With DFT-LDA, we obtain for a 3-layer stack of α-In2Se3-type In2S3 (fourfold side down) in AbBcA BcCaB CaAbC stacking (stacking notation starts at the bottom, capitals mark anions) (remark: not checked against measurements; rough, as the gap is nearly or fully closed) a change in average atomic-site electrostatic potential from layer 1 to layer 2 (numbered from the bottom up) of -788.8 mV and a change in average atomic-site electrostatic potential from layer 2 to layer 3 (numbered from the bottom up) of -765.2 mV. With r2SCAN+rVV10, we obtain for a 5-layer stack of InSe in AbbA BccB CaaC BccB CaaC stacking (stacking notation starts at the bottom, capitals mark anions) (remark: not checked against measurements) a change in average atomic-site electrostatic potential from layer 1 to layer 2 (numbered from the bottom up) of 13.1 mV, a Δne transferred upwards from layer 1 to layer 2 of 0.19 ×10¹² cm⁻², a change in average atomic-site electrostatic potential from layer 2 to layer 3 (numbered from the bottom up) of -0.5 mV, a Δne transferred upwards from layer 2 to layer 3 of 0.34 ×10¹² cm⁻², a change in average atomic-site electrostatic potential from layer 3 to layer 4 (numbered from the bottom up) of 2.0 mV and a Δne transferred upwards from layer 3 to layer 4 of -0.32 ×10¹² cm⁻². Calculations on a 5-layer stack of H-MoTe2 in AbA BcB CaC AbA CaC stacking (sites lettered from the bottom, anions in capitals) with rev-vdW-DF2 (remark: not checked against measurements) yield a change in average atomic-site electrostatic potential from layer 1 to layer 2 (numbered from the bottom up) of -47.7 mV, a change in average atomic-site electrostatic potential from layer 2 to layer 3 (numbered from the bottom up) of -58.9 mV, a change in average atomic-site electrostatic potential from layer 3 to layer 4 (numbered from the bottom up) of -54.2 mV and a change in average atomic-site electrostatic potential from layer 4 to layer 5 (numbered from the bottom up) of 43.2 mV. With r2SCAN+rVV10, we obtain for a 6-layer stack of BN in Ab Bc Ab Bc Ca Ab stacking (stacking notation starts at the bottom, capitals mark anions) (remark: not checked against measurements) a change in average atomic-site electrostatic potential from layer 1 to layer 2 (numbered from the bottom up) of 139.2 mV, a Δne transferred upwards from layer 1 to layer 2 of -3.30 ×10¹² cm⁻², a change in average atomic-site electrostatic potential from layer 2 to layer 3 (numbered from the bottom up) of -114.5 mV, a Δne transferred upwards from layer 2 to layer 3 of 3.27 ×10¹² cm⁻², a change in average atomic-site electrostatic potential from layer 3 to layer 4 (numbered from the bottom up) of 121.4 mV and a Δne transferred upwards from layer 3 to layer 4 of -3.27 ×10¹² cm⁻². With r2SCAN+rVV10, we obtain for a stack of 6 WSe2 monolayers in AbA CaC AbA BcB AbA BcB order (stacking notation starts at the bottom, capitals mark anions) (remark: not checked against measurements) a change in average atomic-site electrostatic potential from layer 1 to layer 2 (numbered from the bottom up) of 53.9 mV, a Δne transferred upwards from layer 1 to layer 2 of -1.52 ×10¹² cm⁻², a change in average atomic-site electrostatic potential from layer 2 to layer 3 (numbered from the bottom up) of -47.8 mV, a Δne transferred upwards from layer 2 to layer 3 of 1.48 ×10¹² cm⁻², a change in average atomic-site electrostatic potential from layer 3 to layer 4 (numbered from the bottom up) of -47.8 mV and a Δne transferred upwards from layer 3 to layer 4 of 1.47 ×10¹² cm⁻². Calculations on 6-layer MoS2 stacked AbA BcB CaC BcB CaC AbA from bottom to top (stacking notation starts at the bottom, capitals mark anions) with rev-vdW-DF2 (remark: not checked against measurements) yield a change in average atomic-site electrostatic potential from layer 1 to layer 2 (numbered from the bottom up) of -53.1 mV, a change in average atomic-site electrostatic potential from layer 2 to layer 3 (numbered from the bottom up) of -61.5 mV, a change in average atomic-site electrostatic potential from layer 3 to layer 4 (numbered from the bottom up) of 60.5 mV, a change in average atomic-site electrostatic potential from layer 4 to layer 5 (numbered from the bottom up) of -62.3 mV and a change in average atomic-site electrostatic potential from layer 5 to layer 6 (numbered from the bottom up) of -71.5 mV.